DFT results

- OH-functionalized amorphous SiO2 at 4.1 OH/nm², etch step (*O)SiF3 + COF2(g) → *OCOF + SiF4(g) (COF2 breaking the last Si-O back bond; once the site has reacted with 2 HF), at the Si that starts bonded to F at 1.56, F at 1.57, F at 1.57 and O at 1.60 Å, whose 1.60 Å bond breaks, 1.45 nm² cell: r²SCAN+rVV10 (remark: one patch of a glass that a learned potential made; one site of one small amorphous model; the surface is metastable, as it has a lower form; charges from the smooth valence density) Bader charge of the reacting Si atom at the transition state 3.29 e, Bader charge of the reacting O atom at the transition state -1.40 e, Bader charge of the reacting C atom at the transition state 2.26 e, Bader charge of the reacting F atom at the transition state -0.66 e